a pair of neutral Be and Ga atoms in vacuum (lowest state found, impact parameter b = 0, vs. E_cm) was studied in scalar-relativistic r2SCAN (remark: not checked against measurements), where its r_min(E = 1000 eV) equals 0.3023 Å and its r_min(E = 3000 eV) equals 0.1835 Å.